Computed values

With RPBE, we obtain for NbN [Fm3̄m] (under uniaxial compression along [110], all other stress components relaxed) (remark: in r2SCAN the structure is unstable, or nearly so, even before it's strained) a true compressive stress at 6.8% compression of 15.2 GPa, a true compressive stress at 7% compression of 14.5 GPa and a true compressive stress at 8% compression of 12.9 GPa.
With r2SCAN meta-GGA, we obtain for CdTe [F4̄3m] (under uniaxial compression along [100], all other stress components relaxed) a true compressive stress at 24% compression of 2.66 GPa, a true compressive stress at 26% compression of 2.84 GPa and a true compressive stress at 28% compression of 3.08 GPa.
With DFT (PBEsol), we obtain for GeTe [R3m] (polar rhombohedral structure, in compression along [0001], other stresses relaxed) (remark: the structure may change to another form before the highest stress; past the first instability in r2SCAN) a true compressive stress at 14% compression of 4.82 GPa, a true compressive stress at 16% compression of 4.87 GPa, a true compressive stress at 18% compression of 4.92 GPa, a true compressive stress at 20% compression of 5.11 GPa, a true compressive stress at 22% compression of 5.33 GPa and a true compressive stress at 24% compression of 5.68 GPa.
Calculations on Ru [Fm3̄m] (under uniaxial compression along [110], all other stress components relaxed) with r2SCAN meta-GGA (remark: past the first instability in r2SCAN) yield a true compressive stress at 16% compression of 109.8 GPa.
Calculations on WC [P6̄m2] (WC-type crystal, [0001] compressive loading, cell otherwise free to relax) with r2SCAN meta-GGA yield a true compressive stress at 0.8% compression of 7.61 GPa, a true compressive stress at 2% compression of 19.7 GPa, a true compressive stress at 4% compression of 41.4 GPa, a true compressive stress at 6% compression of 65.3 GPa, a true compressive stress at 8% compression of 91.2 GPa and a true compressive stress at 10% compression of 119.8 GPa.
With RPBE, we obtain for ScAl₃ [Pm3̄m] (L1_2 structure, uniaxial compression along [100], all other stress components relaxed) a true compressive stress at 0.8% compression of 1.35 GPa, a true compressive stress at 2% compression of 3.41 GPa, a true compressive stress at 4% compression of 6.86 GPa, a true compressive stress at 6% compression of 10.2 GPa, a true compressive stress at 8% compression of 13.2 GPa and a true compressive stress at 10% compression of 15.7 GPa.
With RPBE, we obtain for AlTi [P4/mmm] (L1_0 structure under [001] compression, free to relax in all other stress components) a true compressive stress at 0.8% compression of 0.91 GPa, a true compressive stress at 2% compression of 2.20 GPa, a true compressive stress at 4% compression of 3.91 GPa, a true compressive stress at 6% compression of 5.42 GPa, a true compressive stress at 8% compression of 6.89 GPa and a true compressive stress at 10% compression of 8.29 GPa.
With DFT (PBEsol), we obtain for InAs [F4̄3m] (under uniaxial compression along [100], all other stress components relaxed) a true compressive stress at 0.8% compression of 0.37 GPa, a true compressive stress at 2% compression of 0.89 GPa, a true compressive stress at 4% compression of 1.70 GPa, a true compressive stress at 6% compression of 2.41 GPa, a true compressive stress at 8% compression of 2.99 GPa and a true compressive stress at 10% compression of 3.49 GPa.
With RPBE, we obtain for Al₃Nb [I4/mmm] (D0₂₂, [001] uniaxial compression, all other stress components zero) a true compressive stress at 0.8% compression of 2.02 GPa, a true compressive stress at 2% compression of 5.16 GPa, a true compressive stress at 4% compression of 10.6 GPa, a true compressive stress at 6% compression of 16.3 GPa, a true compressive stress at 8% compression of 21.9 GPa and a true compressive stress at 10% compression of 27.2 GPa.
With r2SCAN meta-GGA, we obtain for AlCo [Pm3̄m] (under uniaxial compression along [110], all other stress components relaxed) (remark: run without spin, though a magnetic state lies lower at the highest stress) a true compressive stress at 0.8% compression of 2.87 GPa, a true compressive stress at 2% compression of 7.25 GPa, a true compressive stress at 4% compression of 14.5 GPa, a true compressive stress at 6% compression of 21.3 GPa, a true compressive stress at 8% compression of 27.2 GPa and a true compressive stress at 10% compression of 32.0 GPa.
Calculations on Al₂Pt [Fm3̄m] (CaF2-type, [100] compression, all other stresses relaxed to zero) with r2SCAN meta-GGA (remark: past the first instability in r2SCAN) yield a true compressive stress at 24% compression of 65.1 GPa, a true compressive stress at 26% compression of 78.6 GPa, a true compressive stress at 28% compression of 94.1 GPa and a true compressive stress at 30% compression of 111.2 GPa.